hexagonal La2O3 (P-3m1), Cr on La's site, charge +1, spin 1, about C3v symmetry
functional: DFT-HSE06
net spin on all the Cr atoms: 1.90 electrons
net spin on all the La atoms: 0.01 electrons
net spin on all the O atoms: 0.09 electrons